First-principles data

[HSE06 on r²SCAN geometries] amorphous InGaZnO4 of low density (5.24 g/cm³), Zn atom (bonded to 4 O; 3.15 Å from the defect) at interstitial H (charge +1; as a hydroxyl; nearest metals Ga at 2.3 Å, Zn at 2.6 Å, In at 2.6 Å, Zn at 3.1 Å and Zn at 3.4 Å) (remark: such values missed their lab check; a learned potential made the glass): nuclear quadrupole coupling constant C_Q of ⁶⁷Zn = -21.1 MHz